Pt4Cu3 (R3) | r2SCAN+rVV10 | particle elongation (Gibbs–Wulff construction): 1 | flatness of the Wulff polyhedron: 1.007 | weighted surface energy γ̄ (Wulff shape): 2.12 J/m^2 | formation energy at a particle size of 5 nm: 0.105 eV per atom | sphericity Ψ of the equilibrium particle shape: 0.94